First-principles data

r²SCAN predicts that a hydroxyl's O at interstitial H (charge +1) in amorphous In-Ga-Zn-O (In:Ga:Zn = 5:1:6) (remark: such values missed their lab check; a learned potential made the glass; some sites aren't minima in HSE06; some sites include a lasting rearrangement of the glass) has an absolute value of C_Q(¹⁷O), averaged over the 8 sites with 1 In + 2 Zn coordination of 4.91 MHz.